Simulation summary

[r2SCAN+rVV10] MoCl5/Ni(111), clean surface, coverage 1.20 per nm², intact: shortest Mo-Ni bond length between adsorbate and surface = 2.38 Å, shortest Cl-Ni bond length between adsorbate and surface = 2.27 Å, largest change in d(Mo–Cl) from the free to the adsorbed molecule = 0.335 Å